| Formula | Symmetry | System | Theory | Li s contribution to the monolayer conduction band minimum [%] | O s contribution to the monolayer conduction band minimum [%] | Relative O-p weight at the conduction band edge of the isolated layer [%] | P s contribution to the monolayer conduction band minimum [%] | Relative P-p weight at the conduction band edge of the isolated layer [%] |
|---|---|---|---|---|---|---|---|---|
| LiPO₃ (lithium metaphosphate) | Pbcm | orbitals: Li O P | r2SCAN+D4 | 46 | 27 | 4 | 12 | 4 |